Computed values

Task: estimate the r²SCAN result for polar orthorhombic HfO2 (space group Pca2_1) with 12.5% of the cations replaced by Al and 6.25% of the anions replaced by F (unstressed, one Hf28Al4O60F4 SQS, uniform polarization inversion, polar → tetragonal → reversed polar) (remark: the same calculation in r2SCAN+rVV10 missed its lab check; a more distorted form of the stress-free polar phase is lower; the tetragonal structure is distorted; real films switch at far lower fields).
Answer: homogeneous-switching coercive field from the path's steepest slope, forward 15.7 MV/cm and E_c,int from the path's maximum slope, backward direction 14.2 MV/cm

Task: estimate the r2SCAN+rVV10 result for single Hf atom on freestanding InSe monolayer with one Se vacancy in the top Se layer (TS for passing through the sheet) (remark: the spin state depends on the k-mesh; the highest hop lies on one face, not in the crossing).
Answer: Hirshfeld spin population of Hf, N↑ − N↓ 0.20 μ_B and net spin moment 0 μ_B

Task: estimate the binary-encounter-Bethe (BEB) theory on Hartree-Fock orbitals with an ωB97M-V threshold result for gaseous AlMeF2 (name: difluoro(methyl)aluminium) (remark: not checked against measurements).
Answer: peak value of the total electron ionisation cross-section Q_ion 6.87 Å² and electron energy at the peak of the ionisation cross section 92 eV

Task: estimate the PBEsol on rescaled r2SCAN geometries result for an isolated [001] nanowire with a diameter of 0.44 nm, made of WSi2 (I4/mmm) (9 atoms/cell, cell formula W3Si6) (remark: not checked against measurements; partly reconstructed from the ideal cut).
Answer: formation energy per atom relative to the parent bulk crystal at 0 K 1.957 eV per atom and energy relative to bulk, normalised to the nominal surface area (T = 0 K) 2.60 J/m2

Q: What does ωB97M-V/SMD//B3LYP-D4 give for the aqueous cleavage of the Si-O bond of Si(OPO(OH)2)(OSiH3)2-OSiH3 (a cluster model of SiO2) by water (helped by H3PO4) (3 additional explicit water molecules, 1 M etchant, associative mechanism) (remark: this method missed its lab check)?
A: The G_rel of the reactant complex (RC) at 25 °C, with the infinitely separated reactants set to zero is -1.4 kJ mol⁻¹, the activation free energy from the separated reactants to the first transition state (Si–O bond formation) at 25 °C is 35.7 kJ mol⁻¹, the Gibbs free energy of the first intermediate (adduct) relative to the separated reactants at 25 °C is 35.0 kJ mol⁻¹, the G(TS2, 2 H transfers) − G(separated reactants) at 25 °C is 42.6 kJ mol⁻¹, the Gibbs energy ΔG of the 2nd intermediate (addition complex) relative to the infinitely separated reactants at 25 °C is 31.6 kJ mol⁻¹ and the G(INT3, adduct) − G(separated reactants) at 25 °C is 38.6 kJ mol⁻¹.

Task: estimate the r2SCAN+rVV10 result for single Cs atom on free-standing monolayer 1H-MoS2 with one S of the top layer substituted by O (initial adsorption site, atom arriving from below).
Answer: QTAIM charge of Cs 0.91 e and shortest Cs–S distance d_min 3.39 Å

Q: What does ωB97M-V//ωB97X-D3(BJ) give for the gas-phase dissociative electron attachment e⁻ + MoCl3(NCMe)2 → MoCl3(NCMe)⁻ + MeCN (NCMe: acetonitrile) (remark: not checked against measurements)?
A: The thermochemical onset at 0 K is -1.23 eV.

Q: What does r²SCAN give for Ca_C in 4H-SiC (lattice site of multiplicity 2 and Wyckoff letter b, bonded to 4 Si, bond lengths averaging 1.88 Å) (remark: the spin is unsure)?
A: The Ca site-projected magnetic moment inside the PAW augmentation sphere, defect charge +3 is 0.07 μ_B, the Ca site-projected magnetic moment inside the PAW augmentation sphere, defect charge +1 is 0.13 μ_B and the Ca site-projected magnetic moment inside the PAW augmentation sphere, defect charge -1 is 0.15 μ_B.